Computed values

3C-SiC [F-43m], B on C's site, net spin 2 μB at charge +1 and 1 μB at charge 0 by HISS (remark: such values missed their lab check) -> vertical optical emission energy, conduction band to defect, charge +1 before capture 1.92 eV, vertical optical transition energy for hole ionization at q = +1 0.83 eV
fluorinated monoclinic HfO2(-111), with 18.3 F per nm², reaction Hf* + 4 F* + 3 Ga(NMe2)3(g) → Hf vacancy + HfF(NMe2)3(g) + 3 GaF(NMe2)2(g) at a top Hf atom (originally bonded to 6 F; already out on the surface, 6.3 Å from its lattice site), in a rebuilt form of the surface, 1.31 nm² cell by rev-vdW-DF2//r2SCAN+rVV10 (remark: r2SCAN+rVV10 missed its lab check on which materials etch; the last uptake includes an O atom's return to its site; the surface has many rebuilt forms, and lower ones may exist; the surface is metastable, as it has a lower form) -> overall energy of reaction per atom etched 3.24 eV
niobium boride (NbB₂) [P6/mmm], B-site Sn by optB86b-vdW on r2SCAN geometries (remark: not checked against measurements) -> Sn impurity formation energy, referenced to bulk Sn and bulk B 8.31 eV
reaction Rh(acac)(cod)* → Rh(CH3C(O)CHC(CH2)O)(cod)* + H* on Rh(111) precovered with 5.7 CO per nm², 1.57 nm² cell, acac: acetylacetonate, cod: 1,5-cyclooctadiene by r2SCAN+rVV10//rev-vdW-DF2 (remark: the same calculation in rev-vdW-DF2 missed its lab check on clean surfaces' barriers; any barrier to entering the layer is left out; the slab's lower magnetic state isn't used) -> TS energy vs. gas-phase reactant -3.33 eV
Co [P6₃/mmc], in tension along [2-1-13], other stresses relaxed by r2SCAN (remark: not checked against measurements; this functional wrongly puts hcp cobalt above fcc, which may make its peak early; in PBEsol an instability sets in before the peak) -> engineering strain at the peak of the tensile stress–strain curve 7.0 %
the transition state of the gas-phase protolysis SiCl(NH2)3 + NH3 → Si(NH2)4 + HCl, singlet path, step 2 of 2 by ωB97X-D3(BJ) -> imaginary-mode wavenumber (magnitude) 250 cm⁻¹, net Hirshfeld charge on the first reactant moiety -0.15 e
freestanding (110)-oriented rutile TiO₂ (P42/mnm) film 6 cation layers thick, 2×1 cell, bare, doped with 1 La for Ti and 1 interstitial H per 38 Å² cell, dopants in the middle layers by one-shot HSE06 on r2SCAN+rVV10 orbitals and geometries (remark: not checked against measurements) -> solution energy (taking up hexagonal La2O3 and H2O and giving off rutile TiO2) 1.468 eV per La
gas-phase insertion Mo((CH3)3CN)2Cl2 + SiH2 → Mo((CH3)3CN)2(SiH2Cl)Cl by collision theory for hard spheres 5 Å across (remark: not checked against measurements; no saddle was found, and the real rate may be far lower; may be far slower at low pressure) -> log10 rate constant (upper bound, cm3 molecule-1 s-1, 100 °C, high-P limit) -9.4, log10 rate constant (upper bound, cm3 molecule-1 s-1, 200 °C, high-P limit) -9.3, log10 rate constant (upper bound, cm3 molecule-1 s-1, 300 °C, high-P limit) -9.3, log10 rate constant (upper bound, cm3 molecule-1 s-1, 400 °C, high-P limit) -9.2
O vacancy near the interface of SiO₂ on polar Al₀.₂₅Ga₀.₇₅N surfaces, 5.9 Å into the amorphous SiO2 from interface 1, the metal face, (0001), of Al0.25Ga0.75N against SiO2, total charge 0, reaction: among the atoms of Si-Si + H2, a step that breaks H-H and forms Si-H and Si-H by HSE06 (remark: one path at one site in one model; a more direct path may be much lower; may include a change elsewhere in the stack; not checked against measurements) -> energy at the top of the minimum-energy path relative to the unreacted neutral site and isolated H₂ 1.80 eV
amorphous gallium zinc oxide with an atomic Ga:Zn ratio of 5:1, Zn atom (bonded to 3 O; 3.44 Å from the defect) at an O vacancy holding two H (charge 0; as two H on metals; the missing O was bonded to 3 Ga; nearest metals Ga at 1.7 Å, Ga at 1.9 Å, Ga at 2.3 Å, Ga at 3.3 Å and Ga at 3.4 Å) by r2SCAN (remark: not checked against measurements; a learned potential made the glass; with the core hole its sign may differ) -> initial-state Zn 1s core-level binding energy shift relative to the Zn average in the defect-free film 0.28 eV, Zn 1s binding energy shift without final-state effects, relative to the same atom in the absence of the defect 0.08 eV
ScF₃(100) at its fivefold site, reaction Sc(NMe3)* + NMe3(g) → Sc(NMe3)2* at a top Sc atom (originally bonded to 5 F), 1.62 nm² cell by RPBE//r2SCAN+rVV10 (remark: not checked against measurements; a state may be metastable; includes a rearrangement of the surface) -> energy of reaction for ligand uptake 2.22 eV
single H₂O molecule on suspended monolayer h-BN perforated by a triangular nine-atom (B_6N_3) pore, with one H bonded to each of its 9 edge atoms, in its well within the opening by r2SCAN+rVV10 -> Δr_N, mean in-plane displacement of the nearest N atoms away from the guest -0.01 Å, Δr_H, mean in-plane displacement of the nearest H atoms away from the guest 0.04 Å
the reaction CHCOH* → CCOH* + H* on Al/Ru-terminated RuAl(110) by rev-vdW-DF2 -> r(C···H) of the scissile bond in the transition structure 1.51 Å, absolute value of the transition-state imaginary frequency, frozen slab 842 cm⁻¹, transition-state net Bader charge of the adsorbate -0.71 e, ZPE difference between transition state and initial state -0.15 eV
low-cristobalite SiO₂(101) (single-silanol coverage: 4.9 nm⁻²), band of the Si-O stretch of OH bonded to Hf and Si (one mode per cell) at the reacting site after the step O-HfCl3* + H → O-HfCl2* + HCl (earlier: HfCl4 binds at O-H and loses Cl as HCl), 1.6 nm² cell by rev-vdW-DF2 (remark: such values missed their lab check in r2SCAN+rVV10; the product may have lower forms; less sure, as it couples to atoms that were held) -> harmonic frequency 779 cm⁻¹
amorphous indium gallium oxide with an atomic In:Ga ratio of 1:2, In atom (bonded to 5 O; 3.56 Å from the defect) at an O vacancy with two H 3.5 and 4.1 Å away (charge 0; as two H on metals; the missing O was bonded to 1 In and 2 Ga; the metals nearest to the vacant site are Ga at 2.0 Å, In at 2.0 Å, Ga at 2.3 Å, In at 3.0 Å and In at 3.5 Å) by HSE06 on r2SCAN geometries (remark: such values missed their lab check, which had only other elements; a learned potential made the glass) -> ¹¹⁵In quadrupolar coupling constant C_Q -126 MHz
m-O₂Zr, O-site Cl, charge +3, on the O site with 3 Zr at 2.05 to 2.16 Å, atom: Zr with 6 O at 2.00 to 2.30 Å and 1 Cl at 2.50 Å, 2.4 Å from the defect by r2SCAN ΔSCF (remark: such values missed their lab check, which had only other elements; metastable, as the same atoms form a lower defect) -> EB(Zr 3d) − EB(Zr 3d, perfect crystal) 0.72 eV, initial-state term of ΔEB(Zr 3d) (defective minus perfect crystal) 0.76 eV, ΔEB(Zr 3d) due to final-state effects (vs. the pristine host) -0.04 eV
TaN thermal ALD with an AB sequence of TaI₅ and (CH₃)₃CNH₂ on N-terminated ε-TaN(101̄1), doses: 10 Pa for 2 s then 100 Pa for 10 s, with 5 s purges by a mean-field microkinetic model on RPBE//rev-vdW-DF2 (worse than guessing on published processes) (remark: this model missed its lab check; the model lacks some of a nitride's states, so a lack of growth may be false; no growth of TaN, with solid C favoured; that may be false, as this functional puts deposition too far uphill) -> net N GPC at 400 °C 0.00 atoms/nm², net Ta GPC at 400 °C 0.00 atoms/nm²
a free-standing (100) film of 6 cation layers cut from rutile (P42/mnm) TiO2, 2×2 cell, with 1 × (O replaced by 2 Cl) on each face per 54 Å² cell by r2SCAN on r2SCAN+rVV10 geometries (remark: not checked against measurements) -> γ_surf (mean of both faces, relative to the crystal and free HCl and H2O at 0 K) 0.72 J/m², reaction energy ΔEr of the pristine film with HCl, releasing H₂O, per O replaced by 2 Cl (negative if favourable) -0.662 eV, absolute difference in E_vac between the top and bottom surfaces 0.01 eV
rutile F₂Mg [P4₂/mnm], Mg-site Er by r2SCAN -> Q_Bader(Er), q = +1 2.38 e
a-HfO₂ surface, F surface density 6.7 nm⁻², ligand transfer F* + Ga(CH3)3 → CH3* + GaF(CH3)2, which hands CH3 to a top Hf atom (originally bonded to 5 F and 1 O), 1.19 nm² cell by transition-state theory on RPBE//r2SCAN+rVV10 (remark: r2SCAN+rVV10 missed its lab check on barriers; a higher saddle may lie on the way; a lower path may exist; one patch of a glass that a learned potential made; the barrier may be largely the molecule's release from another site; the saddle may be that of another motion; the surface is metastable, as it has a lower form) -> log10 of the rate per empty site in s⁻¹ for gas-phase reactant at 1 Torr crossing the barrier at 150 °C -15.3, log10 of the rate per empty site in s⁻¹ for gas-phase reactant at 1 Torr crossing the barrier at 250 °C -12.3, log10 of the rate per empty site in s⁻¹ for gas-phase reactant at 1 Torr crossing the barrier at 350 °C -10.3
GaMe3 adsorbed on bare rutile GeO2(110), coverage 0.93 per nm², intact by r2SCAN+rVV10 (remark: at best metastable, as a reacted form is lower in r2SCAN+rVV10) -> surface deformation energy 0.23 eV, adsorbate distortion energy 0.35 eV, interaction energy of the deformed adsorbate and surface -1.57 eV, nonlocal dispersion component of E_ads -0.41 eV
amorphous Ga-Zn oxide (Ga:Zn = 2:1), O atom (neighbours Ga at 1.91 Å (which has 3 O), Zn at 1.94 Å (4 O), Zn at 2.11 Å (4 O), Zn at 2.13 Å (4 O); 2.37 Å from the defect) at an O vacancy (charge 0; the missing O was bonded to 2 Ga and 1 Zn; nearest metals Ga at 1.4 Å, Ga at 1.5 Å, Zn at 2.1 Å, Zn at 3.1 Å and Ga at 3.1 Å), 1 eV broadening, energy scale calibrated to ZnO's measured peak by r2SCAN with a full core hole (remark: not checked against measurements; a learned potential made the glass) -> cross section at the 1st of 3 maxima in the O K-edge NEXAFS spectrum 1.01 Mb, cross section at the 2nd of 3 maxima in the O K-edge NEXAFS 1.27 Mb, O K-edge XAS peak height (absolute cross section, 3rd of 3 peaks) 0.61 Mb
[Hf(H₃SiO₄)(OH)₅]²⁻(aq) + H₄SiO₄(aq) ⇌ [Hf(H₃SiO₄)₂(OH)₄]²⁻(aq) + H₂O, ligand, in any protonation state: silicate by LC-ωPBE-D3(BJ)/SMD//B3LYP-D4 with no outer waters (remark: not checked against measurements, and ωB97M-V/SMD's mean absolute error on binding constants is 9.3 log units) -> log K value for the reaction at 25 °C 7.5
alpha-Al₂O₃, Hf-Hf pair (Hf_Al–Hf_Al), charge 0, spin 1, about Ci symmetry, nucleus: O with 3 Al at 1.84 to 2.11 Å and 1 Hf at 2.11 Å, 2.11 Å from the atom with the most spin, mean of 2 alike by r2SCAN on HSE06 geometries (remark: the ground state is unsure) -> nuclear quadrupole coupling constant of ¹⁷O 2.58 MHz, net unpaired spin inside the atomic Voronoi polyhedron 0.053 electrons